Computed values

Crystal & Space group & Case & Method & Remark & Electron affinity [eV] \\
\hline
PbSnO2 & P4mm & two-dimensional (2D) nanosheet, 2L & rev-vdW-DF2 & doubtful & 4.52 \\